Simulation summary

compound, system, theory, remark, harmonic O-H stretch wavenumber [cm-1], O-H bond length [Å], Bader charge of H [e]
a-Ga-Zn-O (Ga:Zn = 1:1) containing an H_i defect, "charge -1, as a hydroxyl whose O is bonded to Zn at 2.03 Å, Zn at 2.04 Å, Zn at 2.27 Å, with the next O 2.33 Å from H", DFT (r2SCAN), a learned potential made the glass; this method's wavenumbers just missed their lab check, 3687, 0.968, 0.56
a-In-W-O (In:W = 14:1) containing an H_i defect, "charge -1, as a hydroxyl whose O is bonded to In at 2.10 Å, In at 2.16 Å, with the next O 2.18 Å from H", DFT (r2SCAN), a learned potential made the glass; this method's wavenumbers just missed their lab check, 3578, 0.974, 0.60
a-In-Ga-Zn-O (In:Ga:Zn = 1:4:1) containing an H_i defect, "charge +1, as a hydroxyl whose O is bonded to Ga at 1.97 Å, Ga at 2.03 Å, with the next O 2.06 Å from H", DFT (r2SCAN), a learned potential made the glass; this method's wavenumbers just missed their lab check, 3546, 0.976, 0.60
a-Ga-Zn-O (Ga:Zn = 1:5) containing an H_i defect, "charge +1, as a hydroxyl whose O is bonded to Zn at 2.06 Å, Zn at 2.14 Å, Ga at 2.15 Å, with the next O 2.86 Å from H", DFT (r2SCAN), a learned potential made the glass; this method's wavenumbers just missed their lab check, 3696, 0.970, 0.57
low-density a-InGaZnO4 (5.24 g/cm³) with interstitial H, "charge -1, as a hydroxyl whose O is bonded to Zn at 1.97 Å, In at 2.16 Å, In at 2.55 Å, with the next O 2.73 Å from H", DFT (r2SCAN), a learned potential made the glass; this method's wavenumbers just missed their lab check, 3707, 0.968, 0.58
interstitial H in amorphous In-Ga-Zn oxide (In:Ga:Zn = 1:3:6), "charge +1, as a hydroxyl whose O is bonded to Zn at 2.00 Å, Zn at 2.12 Å, Zn at 2.19 Å, with the next O 1.9 Å from H", DFT (r2SCAN), a learned potential made the glass; this method's wavenumbers just missed their lab check, 3277, 0.990, 0.61
interstitial H in amorphous In-Ga-Zn oxide (In:Ga:Zn = 2:1:2), "charge +1, as a hydroxyl whose O is bonded to In at 2.07 Å, In at 2.17 Å, with the next O 1.86 Å from H", DFT (r2SCAN), a learned potential made the glass; this method's wavenumbers just missed their lab check, 3439, 0.979, 0.60
a-In-Zn-O (In:Zn = 2:1) containing an H_i defect, "charge +1, as a hydroxyl whose O is bonded to Zn at 2.13 Å, In at 2.17 Å, In at 2.27 Å, with the next O 1.97 Å from H", DFT (r2SCAN), a learned potential made the glass; this method's wavenumbers just missed their lab check, 3501, 0.978, 0.60
a-Sn-Zn-O (Sn:Zn = 1:2) containing an H_i defect, "charge -1, as a hydroxyl whose O is bonded to Zn at 1.94 Å, Zn at 1.98 Å, with the next O 1.82 Å from H", DFT (r2SCAN), a learned potential made the glass; this method's wavenumbers just missed their lab check, 3452, 0.978, 0.59
a-In-Ga-Zn-O (In:Ga:Zn = 5:1:6) containing an H_i defect, "charge -1, as a hydroxyl whose O is bonded to Zn at 2.09 Å, In at 2.13 Å, with the next O 1.64 Å from H", DFT (r2SCAN), a learned potential made the glass; this method's wavenumbers just missed their lab check, 3367, 0.978, 0.59
a-In-Ga-O (In:Ga = 1:2) containing an H_i defect, "charge +1, as a hydroxyl whose O is bonded to Ga at 1.91 Å, In at 2.12 Å, with the next O 1.74 Å from H", DFT (r2SCAN), a learned potential made the glass; this method's wavenumbers just missed their lab check, 3140, 0.995, 0.63
a-In-Zn-O (In:Zn = 1:2) containing an H_i defect, "charge +1, as a hydroxyl whose O is bonded to Zn at 2.04 Å, In at 2.16 Å, Zn at 2.20 Å, with the next O 1.98 Å from H", DFT (r2SCAN), a learned potential made the glass; this method's wavenumbers just missed their lab check, 3564, 0.974, 0.57
a-In-Ga-Zn-O (In:Ga:Zn = 2:3:1) containing an H_i defect, "charge +1, as a hydroxyl whose O is bonded to Ga at 1.86 Å, In at 2.11 Å, with the next O 1.49 Å from H", DFT (r2SCAN), a learned potential made the glass; this method's wavenumbers just missed their lab check, 2564, 1.023, 0.63
a-In-Ga-Zn-O (In:Ga:Zn = 10:1:1) containing an H_i defect, "charge -1, as a hydroxyl whose O is bonded to In at 2.15 Å, In at 2.17 Å, In at 2.35 Å, with the next O 2.76 Å from H", DFT (r2SCAN), a learned potential made the glass; this method's wavenumbers just missed their lab check, 3206, 0.986, 0.49
a-In-Ga-Zn-O (In:Ga:Zn = 1:1:4) containing an H_i defect, "charge -1, as a hydroxyl whose O is bonded to Zn at 2.03 Å, Zn at 2.04 Å, Zn at 2.14 Å, with the next O 1.94 Å from H", DFT (r2SCAN), a learned potential made the glass; this method's wavenumbers just missed their lab check, 3368, 0.985, 0.61
interstitial H in non-crystalline In2O3, "charge -1, as a hydroxyl whose O is bonded to In at 2.23 Å, In at 2.38 Å, In at 2.59 Å, with the next O 1.88 Å from H", DFT (r2SCAN), a learned potential made the glass; this method's wavenumbers just missed their lab check, 3334, 0.986, 0.59
a-In-Ga-Zn-O (In:Ga:Zn = 1:3:2) containing an H_i defect, "charge +1, as a hydroxyl whose O is bonded to Ga at 1.83 Å, Zn at 1.92 Å, with the next O 1.82 Å from H", DFT (r2SCAN), a learned potential made the glass; this method's wavenumbers just missed their lab check, 3393, 0.981, 0.63
interstitial H in amorphous In-Ga-Zn oxide (In:Ga:Zn = 2:2:1), "charge -1, as a hydroxyl whose O is bonded to Ga at 1.87 Å, In at 2.21 Å, with the next O 2.04 Å from H", DFT (r2SCAN), a learned potential made the glass; this method's wavenumbers just missed their lab check, 3526, 0.978, 0.63
interstitial H in amorphous In-Ga-Zn oxide (In:Ga:Zn = 4:2:3), "charge -1, as a hydroxyl whose O is bonded to In at 2.14 Å, In at 2.18 Å, In at 2.22 Å, with the next O 1.48 Å from H", DFT (r2SCAN), a learned potential made the glass; this method's wavenumbers just missed their lab check, 2603, 1.020, 0.64
interstitial H in amorphous In-Ga-Zn oxide (In:Ga:Zn = 2:1:3), "charge -1, as a hydroxyl whose O is bonded to Zn at 1.94 Å, Zn at 1.97 Å, with the next O 2.37 Å from H", DFT (r2SCAN), a learned potential made the glass; this method's wavenumbers just missed their lab check, 3726, 0.966, 0.54
a-Ga-Zn-O (Ga:Zn = 1:2) containing an H_i defect, "charge -1, as a hydroxyl whose O is bonded to Zn at 1.92 Å, Zn at 2.01 Å, Zn at 2.09 Å, with the next O 1.42 Å from H", DFT (r2SCAN), a learned potential made the glass; this method's wavenumbers just missed their lab check, 2323, 1.038, 0.62
a-In-Zn-O (In:Zn = 1:3) containing an H_i defect, "charge -1, as a hydroxyl whose O is bonded to Zn at 2.04 Å, Zn at 2.10 Å, Zn at 2.15 Å, In at 2.63 Å, with the next O 1.76 Å from H", DFT (r2SCAN), a learned potential made the glass; this method's wavenumbers just missed their lab check, 3281, 0.988, 0.58
a-In-Ga-O (In:Ga = 1:1) containing an H_i defect, "charge +1, as a hydroxyl whose O is bonded to In at 2.22 Å, In at 2.23 Å, In at 2.23 Å, with the next O 1.59 Å from H", DFT (r2SCAN), a learned potential made the glass; this method's wavenumbers just missed their lab check, 2672, 1.019, 0.62
interstitial H in amorphous In-Ga-Zn oxide (In:Ga:Zn = 3:1:2), "charge +1, as a hydroxyl whose O is bonded to Ga at 1.87 Å, Zn at 1.92 Å, with the next O 1.57 Å from H", DFT (r2SCAN), a learned potential made the glass; this method's wavenumbers just missed their lab check, 3148, 0.989, 0.62